Calculated properties

compound	space group	system	functional	remark	formation enthalpy [eV]
fcc elemental silver	-	neutral interstitial silver (Ag_i), 27-atom cell, from the pure elements	PET-OMAD-S (machine-learned potential)	-	5.07
Ga4In2P3Sb3	Pmm2, no. 25	neutral antimony vacancy defect (v_Sb) (site 2 of 2), 24-atom cell, from the pure elements	SevenNet-l3i5 (machine-learned potential)	-	1.27
Mg5O6Zn	P31m, no. 157	neutral magnesium vacancy defect (v_Mg) (site 1 of 2), 36-atom cell, from the pure elements	DFT (r2SCAN)	-	9.31
H4K2Pd	I4/mmm, no. 139	neutral palladium vacancy defect (v_Pd), 35-atom cell, from the pure elements	DFT-PBE	doubtful: it includes the strain energy of another functional's geometry	0.95
N3Ti2Zr	P2/m, no. 10	neutral titanium vacancy defect (v_Ti) (site 3 of 3), 24-atom cell, from the pure elements	DFT-PBEsol	-	4.50
CdBe4S3Se2	Cm	neutral O interstitial, 30-atom cell, from the pure elements	DFT (LDA)	doubtful: it includes the strain energy of another functional's geometry	-1.42
lanthanum yttrium oxide	P3m1, no. 156	neutral oxygen vacancy defect (v_O) (3-fold site), 30-atom cell, from the pure elements	SevenNet-l3i5+D3(BJ) (machine-learned potential)	-	6.68
C49 hafnium disilicide	Cmcm, no. 63	neutral hafnium vacancy defect (v_Hf), 30-atom cell, Hf-rich	PET-MAD-S 1.6 (machine-learned potential)	-	3.58
Ni2S2Tl	I4/mmm, no. 139	neutral boron interstitial defect (B_i), 25-atom cell, from the pure elements	DFT (r2SCAN)	doubtful: it includes the strain energy of another functional's geometry	0.78
N2NbV	P-6, no. 174	neutral niobium vacancy defect (Va_Nb) (site 1 of 3), 36-atom cell, from the pure elements	SevenNet-0 (machine-learned potential)	-	1.04
andalusite (Al2O5Si)	-	neutral oxygen vacancy defect (v_O) (site 2 of 4), 32-atom cell, from the pure elements	SevenNet-0 (machine-learned potential)	-	6.37
HZO	Pban, no. 50	neutral zirconium vacancy defect (v_Zr), 24-atom cell, from the pure elements	WC	doubtful: it includes the strain energy of another functional's geometry	16.63
willemite-II silicon nitride	-	neutral silicon vacancy defect (v_Si), 28-atom cell, N-rich	DFT (r2SCAN)	doubtful: it includes the strain energy of another functional's geometry	7.79
WC-type niobium mononitride	-	neutral niobium vacancy defect (v_Nb), 36-atom cell, N-rich	PET-MAD-S 1.6 (machine-learned potential)	-	0.15
lithium metasilicate	Cmc2_1, no. 36	neutral interstitial oxygen (O_i), 48-atom cell, from the pure elements	DFT (LDA)	-	1.64
cobalt aluminum oxide spinel	-	neutral cobalt-on-aluminum antisite defect (Co_Al), 28-atom cell, from the pure elements	DFT-PBE	doubtful: it includes the strain energy of another functional's geometry	4.66